PBEsol run on CaTlO6I (space group P312) finished: E_form = -1.22 eV atom⁻¹
HSE03 run on O₄TiV (space group Pmc2₁), (001) in-plane biaxial strain of +1.5% finished: largest local spin magnetic moment μ_spin = 1.047 Bohr magnetons
r2SCAN run on Sr2CdO3 (space group I4/mmm) finished: a-axis length = 3.584 Å, c lattice constant = 14.88 Å, mass per unit volume = 5.835 g/cm^3, average nearest-neighbour interatomic distance = 2.387 Å
HSE06 run on CdMg₇S₆Se₂ (space group P3m1), (0001) plane strained biaxially by +3%, remaining dimensions unchanged finished: average nearest-neighbour interatomic distance = 2.508 Å, shortest bond length from Cd to its first coordination sphere = 2.574 Å, distance from Cd to its farthest first-shell neighbor = 2.586 Å
r2SCAN run on Pd₄RuTa (space group F4̄3m) finished: atomic volume = 15.6 A^3/atom
PBEsol run on CN₄OZr₆ (space group C2), (001) in-plane biaxial strain of +3% finished: atomic volume = 12.4 A^3/atom
HISS run on CuNi₄SbSn₂ (space group I4/mmm) (remark: doubtful: the k-mesh, or the interpolation on it, may be too coarse) finished: average DOS within approximately ±0.2 eV of the Fermi level = 0.345 states/eV per atom
PET-OMat-S (machine-learned potential) run on Ge₆Mg (space group Cmcm) finished: lowest ω_opt(Γ) (< 0 if imaginary) = 26.54 1/cm
PBEsol run on UVC2 (space group Pnma) finished: atomic volume = 11.6 A^3/atom
LAK run on Mg5Zr3 (space group I4/mmm), -1.5% biaxial strain in the (001) plane finished: average DOS within approximately ±0.2 eV of the Fermi level = 0.880 states/eV per atom
HSE06 run on Al₄Pt₅Rh (space group P4/mmm) finished: atomic volume = 14.3 A^3/atom
r2SCAN run on HfS₆SnZr (space group P3m1) finished: average DOS within approximately ±0.2 eV of the Fermi level = 0.367 states/eV per atom